DFT results

Task: estimate the r²SCAN+rVV10//rev-vdW-DF2 result for the reaction O2* → 2 O* on Ru(0001) precovered with 1.3 chd per nm² (1.59 nm² cell, chd: 1,3-cyclohexadiene) (remark: the same calculation in rev-vdW-DF2 missed its lab check on clean surfaces' barriers; the search may have missed a lower arrangement of the layer; the saddle is mainly another motion than the bond's breaking).
Answer: reverse barrier referenced to the products adsorbed separately 4.06 eV

Q: What does r²SCAN+rVV10 give for the etch step (*N)2(*NH)SiF + HF(g) + H2O(g) → (*N)2SiF2···*NH2 + H2O(g) (HF adding across the Si-N back bond (to *NH), with H2O as the proton's relay) on β-Si₃N₄(0001) with surface group densities of 6.0 nm⁻² for OH and 6.0 nm⁻² for NH (1.50 nm² surface cell) (remark: the surface is metastable, as it has a lower form)?
A: The Δμ_z per cell (TS − initial surface, z pointing out of the surface) is 0.26 e Å and the change in supercell dipole along the outward surface normal, from the pre-reaction surface to the post-reaction surface free of gaseous products is 0.13 e Å.

Task: estimate the r²SCAN+rVV10 with PBEsol's Born charges and ε∞ result for the 16-formula-unit anatase TiO₂ cell containing 2 Al_Ti and 1 oxygen vacancy (V_O) (stress-free P1 structure, one SQS configuration, indexed on the ideal anatase cell with a ≤ b, 0 K single-domain value at constant strain) (remark: this method missed its lab check).
Answer: dielectric constant along b between fields of ±1 MV/cm 41.6, electric-field-induced polarisation at 1 MV/cm along the stiffer of +b and −b 3.57 μC/cm2, dielectric energy density at 1 MV/cm applied in the less easily polarised sense of the b axis 1.78 J/cm³, b-axis polarisation at 1 MV/cm relative to zero field (softer sense) 3.61 μC/cm2 and stored energy density ∫E dP from 0 to 1 MV/cm along b, on the softer side of the P–E curve 1.81 J/cm³

Task: estimate the HISS result for Se on O's site in α-quartz SiO2 (P3221) (net spin 2 μB at charge +2 and 1 μB at charge +1, in a metastable form at charge +1) (remark: the spin is unsure; such values missed their lab check).
Answer: ΔE_rel at q = +2, initial geometry q = +1 1.09 eV, Huang–Rhys factor for lattice relaxation after the charge-state change +1 → +2, evaluated in charge state +2 31, ħΩ (charge +2, +2/+1 configuration coordinate) 26 meV, ΔE_rel at q = +1, initial geometry q = +2 1.12 eV, Huang–Rhys factor for lattice relaxation after the charge-state change +2 → +1, evaluated in charge state +1 33 and ħΩ (charge +1, +2/+1 configuration coordinate) 26 meV

Task: estimate the PBEsol on r²SCAN+rVV10 geometries result for a tetragonal P4mm PbTiO₃(001) ferroelectric capacitor with Pt(001) electrodes under short-circuit boundary conditions (17 cation planes thick, ending in PbO, fcc Pt strained to fit the film, abrupt single-domain model, with Sr in place of all the outermost cations at its top interface) (remark: not checked against measurements; carriers spilled into the film in r2SCAN+rVV10, so barriers and fields reflect a pinned band edge, not the interface; such voltages were far off in lab checks, mostly with the wrong sign).
Answer: built-in potential difference at zero D field (electron SBH, top minus bottom) -0.44 V

Q: What does r²SCAN give for an In atom (neighbours O at 2.09, 2.11, 2.11, 2.19 and 2.34 Å; nearest metal In at 3.05 Å; 2.17 Å from the defect) at an O vacancy (charge +1; the missing O was bonded to 2 In and 1 Ga; nearest metals Ga at 2.0 Å, In at 2.1 Å, In at 2.2 Å, Ga at 3.7 Å and In at 3.7 Å) in amorphous indium-gallium oxide (1:1 In:Ga) (remark: a learned potential made the glass; this form is never the stable one in HSE06)?
A: The spin-up minus spin-down s-electron count in the atomic PAW sphere is 0.018 electrons, the p contribution to the atom's net spin in its projector augmented-wave (PAW) sphere is 0.015 electrons and the d component of the site-projected spin magnetisation (PAW sphere) is 0.005 electrons.

Q: What does harmonic transition-state theory on r²SCAN+rVV10//rev-vdW-DF2 give for the reaction Ta(HI)NI3* → TaNI3* + HI* on N-terminated ε-TaN(10-11) (remark: the same calculation in rev-vdW-DF2 missed its lab check on barriers; the path may rise further; only an estimate, as no saddle converged)?
A: The log10 of the forward rate coefficient in s⁻¹ at 200 °C is 12.2, the log10 of the forward rate coefficient in s⁻¹ at 300 °C is 12.2, the log10 of the forward rate coefficient in s⁻¹ at 400 °C is 12.2 and the 300 °C reverse rate constant per site at unit coverages, log10(k/s⁻¹) is -4.5.

Q: What does ωB97M-V//ωB97X-D3(BJ) give for the gas-phase dissociation SiMe2(OSiMe3)⁺ → SiMe2⁺ + OSiMe3 (remark: not checked against measurements)?
A: The dissociation energy at 0 K is 6.54 eV.